Computed values

According to PBEsol, Reuss's bound at 300 K, Li3Tl2Pb (P-3m1) has a PBEsol-calculated K_Reuss at 300 K of 28.5 GPa.
According to r²SCAN, LiHF2 (Pnnm) has a theoretical Eg of 9.58 eV.
At the r²SCAN level, Zr4AlN5 (P3m1) shows a magnetic moment of 0.00 μB/atom.
At the r2SCAN+rVV10 with independent particles and HSE06's gap level, Li2S2 (P63/mmc) shows an IPA optical dielectric constant of 4.92, a spread of the absorption onset energy E_onset between polarisations of 0.42 eV, a maximum theoretical power conversion efficiency (PCE) of a solar absorber layer 500 nm thick of 17.0 % and a linear absorption coefficient at a wavelength of 589 nm of 0.00 per μm.
At the the Bethe-Salpeter equation (on r2SCAN's bands) level, Na3RbHF3 (Pm-3m) shows a Bethe-Salpeter binding energy Eb of the first singlet exciton of 1.748 eV, a first bright exciton energy above S1 of 0.000 meV, a total oscillator strength density of the lowest-lying bright exciton of 11.82 per nm³, an oscillator strength of the first bright exciton along its strongest polarization direction of 11.8 per nm³ and a ΔEST of 1023.7 meV.
At the HSE level, Zn2SnTe4 (I-4) shows a V/N of 32.4 Å³/atom.
According to r²SCAN, Ta6PaRb7O21 (R3) has a magnetic moment of 0.00 μB/atom.
At the r2SCAN, from the optical spectrum level, PtBa2K2 (P-3m1) (wavelength: 633, thickness: 10) shows an intraband plasma energy ħω_p of 3.06 eV.
At the DD-r2SCANH with spin-orbit coupling level, Hg2CaCl6 (C2/m) shows a theoretical Eg of 5.54 eV.
According to r2SCAN+rVV10, P3NSe3 (R3) has a mean refractive index change per unit pressure of 119.43 10⁻³ per GPa, a stress-optical constant C_max of 47.67 per TPa, a maximum M2 (longitudinal acoustic mode) of 507.8 10⁻¹⁵ s³/kg and a largest Brillouin scattering figure of merit n⁷p²/ρv of 9528.1 10⁻⁹ m² s/kg.
According to r²SCAN, CrMgN2 (R-3m) has a magnetic moment of 0.50 μB/atom.
At the r²SCAN level, TaAgS2 (P6_3/mmc) shows a volumetric mass density of 7.75 g/cc, an E_hull (compound itself excluded from the hull) of 18 meV per atom, an E_coh of 5.08 eV atom⁻¹ and a total DOS at the Fermi energy of 0.14 per eV per atom.
According to HSE, BeO2H2 (P-3m1) has a theoretical Eg of 6.57 eV.
According to r2SCAN+rVV10, Hg2BaI2 (P-3m1) has a volumetric mass density of 5.80 g/cc, an E_hull (compound itself excluded from the hull) of 186 meV per atom and an E_coh of 2.39 eV atom⁻¹.
At the GGA-PBEsol level, PrBr (P6_3/mmc) shows a constant-volume pressure rise per kelvin at 300 K from DFT-PBEsol of 3.28 MPa/K and an adiabatic dT/dP at T = 300 K (DFT-PBEsol) of 13.1 K/GPa.
At the r²SCAN level, KOCN (Pnma) shows a magnetic moment of 0.00 μB/atom.